First-principles data

Mn substituting for Ni in Pd3NiGa4 (R3) (1 in 4) was studied in GGA-PBEsol, where its density of electronic states g(E) within roughly 0.4 eV on either side of the Fermi level equals 0.316 states/eV per atom, its spin polarization around the Fermi energy equals -14.51 %, its total magnetization of the cell equals 4.047 μ_B and its largest atomic spin magnetic moment equals 3.446 μ_B.
Within r²SCAN, the (11-20) surface of KPrO<sub>2</sub> (R-3m) (3.6 Å thick film) is found to have a total magnetic moment per atom of 0.5 μ_B/atom.
A neutral Si interstitial in Ca<sub>3</sub>Cu<sub>4</sub>Si<sub>2</sub> (C2/m) (periodic cell with 27 atoms) was studied in GGA-PBEsol, where its density of electronic states g(E) within roughly 0.4 eV on either side of the Fermi level equals 0.404 states/eV per atom.
The (110) surface of BaSrCdAs<sub>2</sub> (Cmc2<sub>1</sub>) (8.7 Å thick film) was studied in MS-PBEl, where its electron affinity (EA) equals 1.8 eV.
L12 TiPt<sub>3</sub> (Pm-3m) was studied in WC, where its density of electronic states g(E) within roughly 0.4 eV on either side of the Fermi level equals 0.769 states/eV per atom.
Within HSE06, a (10-10) film of MgPdGa (about 8 Å thick (on the ordered crystal's own axes), with Y for the outermost Ga) is found to have a calculated E<sub>gap</sub> of 0.0 eV.
Sn substituting for Mn in B2 NiMn (Pm-3m) (1 in 16) was studied in r²SCAN (remark: doubtful), where its total magnetization of the cell equals 72.15 μ_B.
The (010) surface of IrPTe (Pca21) (18.2 Å film) was studied in SCAN+rVV10 (remark: doubtful: it includes the strain energy of another functional's geometry), where its surface energy σ equals 1.2 J m⁻².
Within r²SCAN, the (110) surface of Nb<sub>2</sub>CrMn (Fm-3m) (10.8 Å thick film) is found to have a calculated E<sub>gap</sub> of 0.0 eV.
Si replacing Ga (4-fold site) in SrFeGa<sub>4</sub> (Pmma) (1/16 substitution) was studied in HSE06 (remark: doubtful: a label or description may not fit the structure that was computed), where its total magnetization of the cell equals 7.51 μ_B.
Ga replacing Zn in orthorhombic perovskite zinc metagermanate (1/8 substitution) was studied in SevenNet-l3i5 (machine-learned potential), where its ΔE<sub>sub</sub> equals -0.2 eV.
CaCuAs (I4<sub>1</sub>md) was studied in r²SCAN, where its unit cell dimension a equals 4.110 Å, its unit cell dimension c equals 14.30 Å, its ρ equals 4.910 g/cm3, its mean NN distance equals 2.629 Å and its shortest interatomic distance d<sub>min</sub> equals 2.374 Å.
A neutral Bi-on-Co antisite defect in La<sub>2</sub>CoZnBi (P4/mmm) (periodic cell with 30 atoms) was studied in r²SCAN, where its density of electronic states g(E) within roughly 0.4 eV on either side of the Fermi level equals 0.367 states/eV per atom.
Within r²SCAN, Zr replacing Ti in Ti<sub>2</sub>WAl (Fm-3m) (1/16 substitution) is found to have a unit cell dimension a of 6.365 Å, a mean dopant–neighbour distance over the 8 closest atoms of 2.817 Å and a change in average atomic volume of 1.305 %.
Within r²SCAN, a neutral In interstitial in La3Rh2In3 (P31m) (24-atom cell) is found to have a density of electronic states g(E) within roughly 0.4 eV on either side of the Fermi level of 0.627 states/eV per atom.
Within LDA, Rh<sub>4</sub>Pt<sub>5</sub>Zn (P4/mmm) is found to have a calculated E<sub>gap</sub> of 0.0 eV.
Within GGA-PBEsol, the (010) surface of Pb<sub>3</sub>SnS<sub>4</sub> (P2<sub>1</sub>/m) (10.3 Å thick film) is found to have a surface energy σ of 0.4 J m⁻².
Within HISS+SOC, K<sub>2</sub>NaSbO<sub>4</sub> (I-4) is found to have a calculated lowest direct band-gap energy E<sub>dir</sub> of 5.394 eV.
Within HSE03, a thin (100)-oriented layer of Pd<sub>8</sub>CuIn<sub>2</sub> (approximately 13 Å thick, indexed in the ordered unit cell, with Sn on the outermost In sites) is found to have a calculated E<sub>gap</sub> of 0.0 eV.
Within r²SCAN, the (010) surface of Cd3STe2 (Imm2) (13.3 Å film) is found to have an electron affinity (EA) of 4.1 eV.
Ba substituting for K in RbK2Cl3 (Immm) (25% Ba) was studied in r²SCAN, where its unit cell dimension a equals 4.643 Å, its b-axis lattice constant equals 6.533 Å, its unit cell dimension c equals 13.79 Å, its mean dopant–neighbour distance over the 6 closest atoms equals 3.141 Å and its change in average atomic volume equals 6.165 %.
In replacing Pd in PdAu<sub>3</sub>Ag<sub>5</sub>Sn<sub>3</sub> (P3m1) (1/4 substitution) was studied in HSE06, where its density of electronic states g(E) within roughly 0.4 eV on either side of the Fermi level equals 0.290 states/eV per atom.
The (110) surface of ScHfIrCu (F-43m) (11.4 Å thick film) was studied in vdW-DF-cx, where its work function Φ equals 3.4 eV.
Si replacing Ga (site 1 of 2) in Cs<sub>3</sub>GaP<sub>2</sub> (P2<sub>1</sub>/c) (1/8 substitution) was studied in r²SCAN, where its unit cell dimension a equals 11.22 Å, its b-axis lattice constant equals 8.754 Å, its unit cell dimension c equals 19.03 Å, its mean dopant–neighbour distance over the 3 closest atoms equals 2.243 Å and its change in average atomic volume equals -0.209 %.